Calculated properties

TaNiAl2 (I-4m2)
functional: vdW-DF2
remark: doubtful: it includes the strain energy of another functional's geometry
formation enthalpy: -0.21 eV atom⁻¹

HfSnO4 (Cm), neutral Sn vacancy (site 2 of 2), 36-atom cell
functional: HSE06@PBE
computed maximum bandgap in the neighbourhood of the Fermi energy: 2.268 eV
computed energy gap between occupied and unoccupied states: 1.113 eV
total spin magnetic moment of the cell: 2 Bohr magnetons
maximum local spin moment: 0.366 Bohr magnetons